Q: What does PBE give for CoTa (No. 221) (remark: not the ground state)?
A: The compression modulus is 212 GPa.

Q: What does SevenNet-l3i5 (machine-learned potential) give for SnSiC<sub>2</sub> (No. 156)?
A: The compression modulus is 177 GPa.

Task: estimate the PBEsol result for NaCl-type MgTe.
Answer: compression modulus 50 GPa

Task: estimate the rigid-ion Morse (force field) result for SnSiO<sub>4</sub> (No. 69).
Answer: compression modulus 89 GPa

Task: estimate the PET-OMat-S (machine-learned potential) result for Co2PCl (P3m1).
Answer: compression modulus 81 GPa

Q: What does r2SCAN give for Al<sub>3</sub>As<sub>2</sub>Sb (No. 156)?
A: The compression modulus is 68 GPa.

Q: What does RPBE give for alpha-Al<sub>2</sub>O<sub>3</sub>?
A: The compression modulus is 222 GPa.
When it is measured, the bulk modulus is 251 GPa (trigonal, polycrystal, 293 K).

Q: What does GFN1-xTB (tight binding) give for In2PAs (R3m)?
A: The compression modulus is 60 GPa.

Q: What does EAM (force field) give for Ni<sub>6</sub>PtFe (No. 25)?
A: The compression modulus is 179 GPa.

Task: estimate the PET-OMat-S (machine-learned potential) result for beta-Co.
Answer: compression modulus 169 GPa
In experiments on it, the bulk modulus is 187 GPa (fcc).

Task: estimate the LDA result for NbGe (No. 225).
Answer: compression modulus 164 GPa

Task: estimate the PET-OMat-S (machine-learned potential) result for Ag<sub>3</sub>AsSe<sub>4</sub> (No. 121).
Answer: compression modulus 44 GPa

Q: What does PET-MAD-S 1.6 (machine-learned potential) give for MgGeO<sub>3</sub> ilmenite?
A: The compression modulus is 181 GPa.
Experiment gives it a bulk modulus of 195 GPa (ilmenite, diamond-anvil powder XRD).

Task: estimate the PET-OMAD-S (machine-learned potential) result for Cu2ZrN2 (P-3m1).
Answer: compression modulus 178 GPa

Q: What does PBEsol give for ZrN (No. 225) (lattice fixed to that of TiN)?
A: The compression modulus is 673 GPa.
Experiment gives unstrained ZrN (cubic rocksalt, Fm-3m) a bulk modulus of 249 GPa.

Q: What does PET-OMat-S (machine-learned potential) give for cubic TiBaO<sub>3</sub>?
A: The compression modulus is 160 GPa.
Experimentally, it has a bulk modulus of 200 GPa (cubic perovskite).

Task: estimate the PBEsol result for CuScSTe (No. 25).
Answer: compression modulus 59 GPa

Q: What does CHGNet 0.3.0 (machine-learned potential) give for B2 AlNi?
A: The compression modulus is 159 GPa.
As measured, AlNi (Pm-3m) has a bulk modulus of 166 GPa.

Q: What does PBE give for CuAu-type GaInAs<sub>2</sub>?
A: The compression modulus is 55 GPa.

Task: estimate the SevenNet-0 (machine-learned potential) result for InVLi<sub>2</sub>O<sub>4</sub> (No. 10).
Answer: compression modulus 99 GPa

Task: estimate the SevenNet-l3i5 (machine-learned potential) result for PtZnRb<sub>2</sub>Cl<sub>6</sub> (No. 164).
Answer: compression modulus 17 GPa

Q: What does GFN1-xTB (tight binding) give for Al<sub>6</sub>P<sub>4</sub>SbAs (No. 8)?
A: The compression modulus is 70 GPa.

Q: What does PET-OMat-S (machine-learned potential) give for Fe2CoAg (Pmmm)?
A: The compression modulus is 110 GPa.

Q: What does MACE-MPA-0 (machine-learned potential) give for NiZrGe half-Heusler?
A: The compression modulus is 154 GPa.